Calculated properties

Au2PbP2 (space group No. 63), cadmium dopant on a gold site (2-fold site), site fraction 1/12 / rSCAN (remark: doubtful: it includes the strain energy of another functional's geometry) / substitutional energy: 0.53 eV